First-principles data

DLPNO-CCSD(T)/CBS//B3LYP-D4 plus ωB97M-V/SMD solvation run on the aqueous oxidation of the Ga-As bond of Ga(OH)2(H2O)-AsH2 (a cluster model of GaAs) by H2O2, 3 further explicit waters, etchant at 1 mol/L, multistep oxidation (remark: this method missed its lab check; includes the metal's uptake of water; the metal may hold too few waters) finished: ΔG_PC relative to isolated reactants (T = 25 °C) = -314.4 kJ/mol
ωB97X-D3(BJ) run on the product complex of the gas-phase reaction Si(CH3)3(NHSi(CH3)3) + Si(NH2)(OSiH3)3 → Si(CH3)3(NHSi(OSiH3)3) + Si(CH3)3(NH2), singlet; second reactant: a molecular model of an amino group on oxide; surface modeled: silicon oxynitride finished: H-N bond distance (bond that forms during the reaction) = 1.01 Å, H-N Mayer bond order (bond formed by the reaction) = 0.94